{"compound": "Pd12ZrGe2Si3", "space_group": "P-6", "method": "PBE", "remark": "doubtful: the cell and its end members may not have kept one structure", "energy of mixing from Pd4GeSi and Pd4ZrSi in the P-6 structure [meV/atom]": -0.480}
{"compound": "Pd12Zr2GeSi3", "space_group": "P-6", "method": "r2SCAN", "remark": "doubtful: the cell and its end members may not have kept one structure", "energy of mixing from Pd4GeSi and Pd4ZrSi in the P-6 structure [meV/atom]": -4.403}